At the r2SCAN meta-GGA level, a neutral Va_O center in Bi5Ir2O12 in C2/m shows a change in net magnetic moment per vacancy of 0.53 μB.

At the r2SCAN meta-GGA level, a neutral Sc vacancy in Sc3NiPd2 in P4/mmm shows a change in net magnetic moment per vacancy of 0.00 μB.

At the r2SCAN meta-GGA level, a neutral Va_O center in Mg21O26Ti6 in Fm-3m shows a change in net magnetic moment per vacancy of 0.00 μB.

According to r2SCAN meta-GGA, a neutral Va_Ni center in FeMnNi4Rh2 in I4/mmm has a change in net magnetic moment per vacancy of 0.08 μB.